Simulation summary

Compound	System	Method	Remark	Quadrupole coupling C_Q of ¹¹⁵In [MHz]	Field-gradient asymmetry η
amorphous InGaZnO4 of low density (5.24 g/cm³)	In atom (bonded to 4 O; 3.84 Å from the defect) at an O vacancy holding two H (charge 0; as two H on metals; the missing O was bonded to 2 Ga and 1 Zn; nearest metals Ga at 1.9 Å, Zn at 2.1 Å, Ga at 2.2 Å, In at 3.4 Å and Ga at 3.7 Å)	r²SCAN	such values missed their lab check, which had only other elements; a learned potential made the glass	350	0.39